a-In-Zn-O (cation ratio In:Zn = 1:2), O atom (bonded to 2 In and 2 Zn; 3.95 Å from the defect) at an O vacancy (charge +2; the missing O was bonded to 5 Zn; nearest metals Zn at 2.0 Å, Zn at 2.1 Å, Zn at 2.1 Å, Zn at 2.5 Å and Zn at 2.5 Å)
functional: LAK on r²SCAN geometries
remark: such values missed their lab check; a learned potential made the glass; includes a lasting rearrangement of the glass
¹⁷O C_Q: 0.89 MHz

amorphous In-Zn oxide (In:Zn = 1:3), O atom (bonded to 1 In and 3 Zn at 2.01 to 2.07 Å), defect-free, quenched sample 6
functional: r²SCAN with semicore states
remark: such values missed their lab check; a learned potential made the glass
¹⁷O C_Q: 3.26 MHz

amorphous multicomponent oxide with In, Ga and Zn cations in a mole ratio of 2:3:1, O atom (bonded to 1 In and 2 Ga at 1.84 to 2.15 Å) (the higher in coupling of 2 such), defect-free quenched configuration #7
functional: LAK on r²SCAN geometries
remark: such values missed their lab check; a learned potential made the glass
¹⁷O C_Q: 4.38 MHz

amorphous InGaZnO4 (cooled at 270 K/ps), O atom (bonded to 2 In and 1 Zn; 3.49 Å from the defect) at an O vacancy with one H 3.5 Å away (charge -1; as H on metal; the missing O was bonded to 1 In and 3 Zn; the metals nearest to the vacant site are In at 1.6 Å, In at 1.8 Å, Zn at 2.0 Å, Zn at 3.6 Å and In at 3.9 Å)
functional: HSE06 on r²SCAN geometries
remark: such values missed their lab check; a learned potential made the glass; metals trap two of the electrons, and in HSE06 such forms are almost never as stable as charge +1; includes a lasting rearrangement of the glass
¹⁷O C_Q: 5.68 MHz

amorphous In-Ga-Zn oxide (In:Ga:Zn = 2:1:2), O atom (bonded to 1 In, 1 Ga and 1 Zn; to 2 In and 1 Ga without the defect; 2.71 Å from the defect) at an O vacancy with one H 2.2 Å away (charge -1; as H on metal; the missing O was bonded to 3 In and 1 Ga; the metals nearest to the vacant site are Ga at 1.6 Å, In at 2.2 Å, In at 2.5 Å, In at 2.5 Å and Ga at 3.4 Å)
functional: r2SCAN meta-GGA
remark: such values missed their lab check; a learned potential made the glass; it may ionize in a larger cell; metals trap two of the electrons, and in HSE06 such forms are almost never as stable as charge +1
¹⁷O C_Q: -4.06 MHz
η_Q: 0.62

a-In-Ga-O (cation ratio In:Ga = 2:1), O atom (bonded to 1 In and 2 Ga at 1.89 to 2.12 Å), defect-free quenched configuration #6
functional: LAK on r²SCAN geometries
remark: such values missed their lab check; a learned potential made the glass
¹⁷O C_Q: 4.46 MHz

a-Ga-Zn-O (cation ratio Ga:Zn = 1:2), O atom (bonded to 1 Ga and 3 Zn; 3.18 Å from the defect) at an O vacancy with one H 3.9 Å away (charge -1; as H on metal; the missing O was bonded to 4 Zn; the metals nearest to the vacant site are Zn at 1.6 Å, Zn at 1.8 Å, Zn at 1.9 Å, Zn at 2.1 Å and Zn at 2.9 Å)
functional: r2SCAN meta-GGA
remark: such values missed their lab check; a learned potential made the glass; it may ionize in a larger cell; metals trap two of the electrons, and in HSE06 such forms are almost never as stable as charge +1; the sign means little, as η is near 1
¹⁷O C_Q: 3.18 MHz
η_Q: 0.92

a-In-Zn-O (cation ratio In:Zn = 1:1), O atom (bonded to 2 In and 2 Zn; 3.41 Å from the defect) at an O vacancy with one H 2.2 Å away (charge -1; as H on metal; the missing O was bonded to 2 In and 1 Zn; the metals nearest to the vacant site are Zn at 1.7 Å, In at 1.7 Å, In at 1.9 Å, Zn at 3.1 Å and Zn at 3.5 Å)
functional: HSE06 on r²SCAN geometries
remark: such values missed their lab check; a learned potential made the glass; it may ionize in a larger cell; metals trap two of the electrons, and in HSE06 such forms are almost never as stable as charge +1
¹⁷O C_Q: 1.39 MHz

amorphous In-Ga-Zn oxide (In:Ga:Zn = 2:1:3), O atom (bonded to 3 In and 1 Ga; 3.58 Å from the defect) at interstitial H (charge +1; as a hydroxyl; nearest metals Ga at 2.2 Å, Zn at 2.4 Å, Zn at 2.6 Å, Ga at 2.9 Å and In at 2.9 Å)
functional: HSE06 on r²SCAN geometries
remark: such values missed their lab check; a learned potential made the glass
¹⁷O C_Q: 2.31 MHz

a-Ga-Zn-O (cation ratio Ga:Zn = 2:1), O atom (bonded to 3 Ga at 1.84 to 1.93 Å), defect-free quenched configuration #6
functional: r²SCAN with semicore states
remark: such values missed their lab check; a learned potential made the glass
¹⁷O C_Q: 5.57 MHz

amorphous multicomponent oxide with In, Ga and Zn cations in a mole ratio of 1:3:6, O atom (bonded to 4 Zn; 3.69 Å from the defect) at an O vacancy (charge 0; the missing O was bonded to 1 Ga and 3 Zn; nearest metals Zn at 1.5 Å, Ga at 1.6 Å, Zn at 2.0 Å, Zn at 2.7 Å and Zn at 3.5 Å)
functional: r2SCAN meta-GGA
remark: such values missed their lab check; a learned potential made the glass
¹⁷O C_Q: 2.06 MHz
η_Q: 0.71

a-Ga-Zn-O (cation ratio Ga:Zn = 5:1), O atom (bonded to 3 Ga at 1.83 to 1.94 Å), defect-free quenched configuration #5
functional: r²SCAN with semicore states
remark: such values missed their lab check; a learned potential made the glass
¹⁷O C_Q: 5.05 MHz

amorphous In-Ga-Zn oxide (In:Ga:Zn = 3:2:1), O atom (bonded to 2 In and 2 Ga at 1.94 to 2.27 Å), defect-free, quenched sample 4
functional: LAK on r²SCAN geometries
remark: such values missed their lab check; a learned potential made the glass
¹⁷O C_Q: 1.85 MHz

amorphous multicomponent oxide with In, Ga and Zn cations in a mole ratio of 1:1:2, O atom (bonded to 1 Ga and 3 Zn at 1.85 to 2.15 Å), defect-free quenched configuration #8
functional: LAK on r²SCAN geometries
remark: such values missed their lab check; a learned potential made the glass
¹⁷O C_Q: 2.55 MHz

amorphous multicomponent oxide with In, Ga and Zn cations in a mole ratio of 1:4:1, O atom (bonded to 3 Ga; 2.85 Å from the defect) at an O vacancy holding one H (charge -1; as H on metal; the missing O was bonded to 2 Ga and 1 Zn; nearest metals Ga at 1.3 Å, Ga at 1.7 Å, Zn at 2.1 Å, Ga at 3.0 Å and Ga at 3.5 Å)
functional: LAK on r²SCAN geometries
remark: such values missed their lab check; a learned potential made the glass; metals trap two of the electrons, and in HSE06 such forms are almost never as stable as charge +1
¹⁷O C_Q: 5.85 MHz

a-In-Zn-O (cation ratio In:Zn = 2:1), O atom (bonded to 2 In and 2 Zn; 2.87 Å from the defect) at an O vacancy with one H 2.7 Å away (charge -1; as H on metal; the missing O was bonded to 3 In and 1 Zn; the metals nearest to the vacant site are In at 1.5 Å, In at 2.1 Å, Zn at 2.2 Å, In at 2.4 Å and In at 3.7 Å)
functional: LAK on r²SCAN geometries
remark: such values missed their lab check; a learned potential made the glass; it may ionize in a larger cell; metals trap two of the electrons, and in HSE06 such forms are almost never as stable as charge +1; the sign means little, as η is near 1
¹⁷O C_Q: 2.37 MHz

amorphous In-Ga oxide (In:Ga = 1:2), O atom (neighbours Ga at 1.83 Å (which has 4 O), In at 2.12 Å (5 O), In at 2.17 Å (5 O); 2.51 Å from the defect) at an O vacancy holding one H (charge +1; as H on metal; the missing O was bonded to 2 In and 1 Ga; nearest metals Ga at 1.7 Å, In at 2.1 Å, In at 2.3 Å, Ga at 3.4 Å and Ga at 3.5 Å)
functional: r2SCAN meta-GGA
remark: such values missed their lab check; a learned potential made the glass
¹⁷O C_Q: 6.34 MHz
η_Q: 0.19

glassy In₂O₃, O atom (bonded to 3 In; 3.20 Å from the defect) at an O vacancy (charge +2; the missing O was bonded to 3 In; nearest metals In at 2.3 Å, In at 2.4 Å, In at 3.3 Å, In at 3.4 Å and In at 4.0 Å)
functional: LAK on r²SCAN geometries
remark: such values missed their lab check; a learned potential made the glass; includes a lasting rearrangement of the glass
¹⁷O C_Q: 4.44 MHz

amorphous multicomponent oxide with In, Ga and Zn cations in a mole ratio of 10:1:1, O atom (bonded to 3 In and 1 Ga; 3.02 Å from the defect) at an O vacancy holding two H (charge +2; as one H on metal and a hydroxyl; the missing O was bonded to 2 Ga and 1 Zn; nearest metals Ga at 1.8 Å, Zn at 1.9 Å, Ga at 2.8 Å, Ga at 3.2 Å and In at 3.5 Å)
functional: r2SCAN meta-GGA
remark: such values missed their lab check; a learned potential made the glass
¹⁷O C_Q: -2.34 MHz
η_Q: 0.58

amorphous multicomponent oxide with In, Ga and Zn cations in a mole ratio of 5:1:6, O atom (bonded to 2 In and 1 Ga; 3.31 Å from the defect) at interstitial H (charge +1; as a hydroxyl; nearest metals In at 2.4 Å, Zn at 2.5 Å, In at 2.6 Å, In at 2.7 Å and In at 3.0 Å)
functional: r2SCAN meta-GGA
remark: such values missed their lab check; a learned potential made the glass; the sign means little, as η is near 1
¹⁷O C_Q: 5.30 MHz
η_Q: 0.97

amorphous In-Ga-Zn oxide (In:Ga:Zn = 4:1:1), O atom (bonded to 2 In and 2 Zn; to 2 In and 1 Zn without the defect; 3.62 Å from the defect) at an O vacancy with one H 4.2 Å away (charge -1; as H on metal; the missing O was bonded to 1 In and 2 Ga; the metals nearest to the vacant site are Zn at 1.7 Å, In at 1.8 Å, In at 2.3 Å, In at 2.4 Å and Ga at 3.5 Å)
functional: LAK on r²SCAN geometries
remark: such values missed their lab check; a learned potential made the glass; metals trap two of the electrons, and in HSE06 such forms are almost never as stable as charge +1
¹⁷O C_Q: 3.68 MHz

amorphous In-Ga oxide (In:Ga = 1:1), O atom (bonded to 2 In and 2 Ga at 1.91 to 2.44 Å), defect-free, quenched sample 6
functional: LAK on r²SCAN geometries
remark: such values missed their lab check; a learned potential made the glass; the sign means little, as η is near 1
¹⁷O C_Q: -2.16 MHz

amorphous In-Ga-Zn oxide (In:Ga:Zn = 1:1:4), O atom (bonded to 1 In and 3 Zn; 2.73 Å from the defect) at an O vacancy holding one H (charge -1; as H on metal; the missing O was bonded to 1 In and 3 Zn; nearest metals Zn at 1.7 Å, Zn at 1.9 Å, Zn at 2.0 Å, In at 2.4 Å and Zn at 3.6 Å)
functional: HSE06 on r²SCAN geometries
remark: such values missed their lab check; a learned potential made the glass; it may ionize in a larger cell; metals trap two of the electrons, and in HSE06 such forms are almost never as stable as charge +1; includes a lasting rearrangement of the glass
¹⁷O C_Q: 4.03 MHz

amorphous Ga-Zn oxide (Ga:Zn = 1:1), O atom (bonded to 3 Ga and 1 Zn at 1.90 to 2.12 Å), defect-free, quenched sample 4
functional: LAK on r²SCAN geometries
remark: such values missed their lab check; a learned potential made the glass
¹⁷O C_Q: 3.00 MHz